Calculations on Ru3NiAl4 (space group Cmmm) (+1.6% [001] uniaxial strain) with r2SCAN meta-GGA yield a cell volume per atom of 13.0 Å^3/atom.
With TM, we obtain for FePd6Au (space group P4/mmm) (on the lattice of FePd6Ni) a calculated band gap of 0.00 eV.
With PET-MAD-S 1.6+D3(BJ) (machine-learned potential), we obtain for BaSnF6 (space group Fm-3m) (under biaxial strain of -1.6% in the (111) plane) a cell volume per atom of 23.7 Å^3/atom.
With SOGGA, we obtain for SrCd2Hg6 (space group Immm) a mean density of states in a window of roughly ±0.2 eV centred on E_F of 0.336 states/eV per atom.
Calculations on Y2SO6 (space group I-42m) with HSE06 hybrid DFT yield a CBM effective mass of 1.17 m_e.
Calculations on Cu2CdSiSe2Te2 (space group Fmm2) with DFT (PBEsol) yield a lattice parameter a of 8.322 Å, a b-axis length of 8.388 Å, a cell parameter along the c axis of 11.29 Å, a mass density of 5.739 g cm⁻³ and a nearest-neighbor distance averaged over all atoms of 2.449 Å.
With DFT-LDA, we obtain for VZrPt2S8 (space group P3m1) (under 1 GPa pressure) a magnetic moment of 0.09 μB per atom.
Calculations on C6H12N2O8 (space group P-1) (at 6 GPa) with r²SCAN+D3(BJ) (remark: doubtful) yield a CBM effective mass of 2.69 m_e.
Calculations on MnCo4Pd4 (space group I4/mmm) with MACE-MPA-0 (machine-learned potential) yield a VRH shear modulus G of 71.02 GPa, a Young's modulus (Voigt–Reuss–Hill average) of 186.4 GPa, an elastic stiffness coefficient c11 of 279.7 GPa, an elastic stiffness coefficient c12 of 78.90 GPa, an elastic stiffness coefficient c13 of 136.7 GPa and an elastic stiffness coefficient c33 of 226.3 GPa.
Calculations on VIrGe (space group P-42m) (in the TaIrGe lattice) with r2SCAN meta-GGA yield a VRH shear modulus G of 61.17 GPa, a Young's modulus (Voigt–Reuss–Hill average) of 156.2 GPa, an elastic stiffness coefficient c11 of 191.8 GPa, an elastic stiffness coefficient c12 of 84.25 GPa, an elastic stiffness coefficient c13 of 80.39 GPa and an elastic stiffness coefficient c33 of 177.0 GPa.
Calculations on Pd3In2Sn3 (space group R-3m) with r²SCAN+rVV10 yield a heat of formation of -0.16 eV/atom.
With MS-PBEl, we obtain for Hf2TaS2Se4 (space group P3m1) (+0.8% [0001] uniaxial strain) a mean density of states in a window of roughly ±0.2 eV centred on E_F of 0.291 states/eV per atom.
Calculations on HfZr3Co4Pt4In4 (space group P-43m) with DFT (PBEsol) yield a magnetic moment of 0.31 μB per atom.
Calculations on ordered Hf0.5Zr0.5Fe2 (space group F-43m) (-2% [001] uniaxial strain) with DFT (PBEsol) yield a strain-induced change in total energy of 2.651 meV atom⁻¹ and a uniaxial stress (+ tensile, − compressive) of -2.948 GPa.
With DFT (PBEsol), we obtain for BaSrS2O8 (space group P-3m1) (remark: doubtful) a hole effective mass (harmonic mean over directions) of 2.739 m_e.
With PET-OMat-S (machine-learned potential), we obtain for Sc5SnS4 (space group I4/m) a VRH shear modulus G of 45.98 GPa, a Young's modulus (Voigt–Reuss–Hill average) of 117.5 GPa, an elastic stiffness coefficient c11 of 180.5 GPa, an elastic stiffness coefficient c12 of 54.30 GPa, an elastic stiffness coefficient c13 of 32.52 GPa and an elastic stiffness coefficient c33 of 191.8 GPa.
Calculations on Mg4TiSnO8 (space group P-1) (under biaxial strain of -0.5% in the (001) plane) with r2SCAN meta-GGA yield a distance from O to its farthest first-shell neighbor of 2.241 Å and an out-of-plane strain normal to (001) of 0.354 %.
Calculations on Y2Co6Al3B (space group P-6m2) (-3% [0001] uniaxial strain) with DFT (PBEsol) yield a mean density of states in a window of roughly ±0.4 eV centred on E_F of 0.958 states/eV per atom, a maximum atom-resolved spin moment of 0.000 μB and a uniaxial stress (+ tensile, − compressive) of -4.265 GPa.
With optPBE-vdW, we obtain for Hf2CoNiSi2Ge2 (space group P1) (ordered, space group P1, 38% unlike pairs) a calculated band gap of 0.00 eV.
With BEEF-vdW, we obtain for Ti3Ir2NiGa2Al (space group Amm2) a mean density of states in a window of roughly ±0.2 eV centred on E_F of 0.343 states/eV per atom.
Calculations on In2AsAl2P5 (space group I-4m2) with HSE06 hybrid DFT yield a calculated band gap of 0.00 eV.
Calculations on Al2Ge2O7 (space group C2/c) with HSE06 hybrid DFT yield a calculated band gap of 5.62 eV.
With SevenNet-l3i5 (machine-learned potential), we obtain for MgTi2Pt9 (space group P4/mmm) an incompressibility of 212 GPa.
With r2SCAN meta-GGA, we obtain for Mn3Pd7 (space group C2/m) (antiferromagnetic order between adjacent (010) planes) a magnetic moment of 0.00 μB per atom.